Simulation summary

We ran DD-PBE0 on HSE06 geometries on Ir_Zn in wurtzite ZnO (space group P6_3mc) (charge +2, spin 1/2, about Cs symmetry, nucleus: Zn with 4 O at 1.94 to 2.01 Å, 3.5 Å from the atom with the most spin, mean of 2 alike) (remark: sensitive to the k-mesh; the isotropic part lacks core polarization) and found that its isotropic part of the zinc-67 hyperfine coupling is 10.7 MHz and its axial component (A∥ − A_iso)/2 of the ⁶⁷Zn hyperfine tensor is 1.64 MHz.
We ran r²SCAN on HSE06 geometries on Ge_Ga-Zn_Ga in β-Ga2O3 (charge +1, spin 1/2, on the Ga site with 4 O at a mean 1.84 Å and the Ga site with 4 O at a mean 1.84 Å, about C1 symmetry, nucleus: Zn with 4 O at 1.87 to 2.01 Å, part of the defect, 2.01 Å from the atom with the most spin) (remark: the isotropic part lacks core polarization) and found that its isotropic part of the zinc-67 hyperfine coupling is -13.8 MHz and its axial component (A∥ − A_iso)/2 of the ⁶⁷Zn hyperfine tensor is -2.17 MHz.